Task: estimate the r2SCAN result for Pt₂RhMo₃ (#156).
Answer: volume 15.3 Å³/atom

Q: What does PBEsol give for Hf2FeAl (P4/mmm) (remark: doubtful)?
A: The mean Fermi velocity is 2.899 10⁵ m/s.

Q: What does HSE12s give for ZnCd (#221)?
A: The volume is 19.2 Å³/atom.

Q: What does HSE06 give for Al₂NiS₄ (#12)?
A: The net magnetic moment is 0.00 μB/atom.

Task: estimate the PBEsol result for LuBaP₂O₈ (#164).
Answer: volume 15.5 Å³/atom

Q: What does PBEsol+D3 give for Mg2Lu2O5 (P63/mmc)?
A: The mean electron effective mass is 0.37 m_e.

Task: estimate the PBEsol result for CrW₃O₁₂ (#8).
Answer: volume 13.6 Å³/atom

Q: What does PET-MAD-S 1.6+D3(BJ) (machine-learned potential) give for HgCd3Se2Te2 (P3m1)?
A: The volume is 31.5 Å³/atom.